Q: What does optB88-vdW give for ordered AlAs0.5Sb0.5 in R3m, No. 160 (under uniaxial strain of +2% in the [11-20] direction, other dimensions fixed)?
A: The calculated lowest direct band-gap energy E_dir is 0.302 eV.

Task: estimate the HSE06@PBE result for LiAuTe in Fddd, No. 70.
Answer: calculated lowest direct band-gap energy E_dir 2.371 eV